Calculated properties

HSE06 predicts that PdPt9Mg2 (P4/mmm) has a D(E) averaged from about 0.4 eV below to about 0.4 eV above EF of 0.634 states/eV per atom, a GH of 77.88 GPa, a Hill-averaged Young's modulus of 209.2 GPa, a C11 of 292.2 GPa, a C12 of 186.4 GPa and a C13 of 184.9 GPa.
vdW-DF-C09 predicts that Os9O10 (P-1) has a D(E) averaged from about 0.4 eV below to about 0.4 eV above EF of 0.618 states/eV per atom.
PBEsol gives Al2NiCo2IrMn2 (Imma) a D(E) averaged from about 0.4 eV below to about 0.4 eV above EF of 0.513 states/eV per atom, a spin polarization near EF of 28.13 % and a maximum spin magnetic moment on a single atom of 3.071 μB.
r2SCAN predicts that CdZn3Pt4Hf4 (P-1) has a D(E) averaged from about 0.4 eV below to about 0.4 eV above EF of 0.372 states/eV per atom.
HISS predicts that Mo5Ge3 (I4/mcm) (+2.25% shear strain between [100] and [001]) has a D(E) averaged from about 0.4 eV below to about 0.4 eV above EF of 0.470 states/eV per atom.
vdW-DF-cx predicts that NiPt9Ta2 (P4/mmm) has a D(E) averaged from about 0.4 eV below to about 0.4 eV above EF of 0.770 states/eV per atom, a spin polarization near EF of -13.11 % and a maximum spin magnetic moment on a single atom of 0.308 μB.
r2SCAN predicts that Al3FeRu4 (P4/mmm) (-2.25% uniaxial strain along [001]) has a D(E) averaged from about 0.4 eV below to about 0.4 eV above EF of 0.630 states/eV per atom, a maximum spin magnetic moment on a single atom of 2.814 μB, a strain energy of 6.283 meV atom⁻¹ and a uniaxial tensile stress (negative in compression) of -6.384 GPa.
PBEsol gives La6Sb3PSe2 (C2/m) (on the lattice of La6As3PSe2) a D(E) averaged from about 0.4 eV below to about 0.4 eV above EF of 0.347 states/eV per atom, a GH of 41.41 GPa, a Hill-averaged Young's modulus of 108.3 GPa, a ν_VRH of 0.307, a longitudinal sound velocity vl (polycrystalline) of 4.645 km/s and a transverse acoustic velocity vT in polycrystalline form of 2.449 km/s.
BEEF-vdW predicts that SnHfTe4 (P-3m1) (at 2 GPa) has a D(E) averaged from about 0.4 eV below to about 0.4 eV above EF of 0.410 states/eV per atom.
PBEsol predicts that Al3NiCoRu (P3m1) has a D(E) averaged from about 0.4 eV below to about 0.4 eV above EF of 0.438 states/eV per atom.
r2SCAN gives VTi3SiC2 (Cmcm) a D(E) averaged from about 0.4 eV below to about 0.4 eV above EF of 0.397 states/eV per atom.
WC gives Al5Mo (R-3c) a D(E) averaged from about 0.4 eV below to about 0.4 eV above EF of 0.267 states/eV per atom.